{"formula": "ZnPd5Se", "sg": "#123", "xc": "DFT (r2SCAN)", "average Bader charge of Pd [e]": -0.09, "average Bader charge of Zn [e]": 0.58, "average Bader charge of Se [e]": -0.15}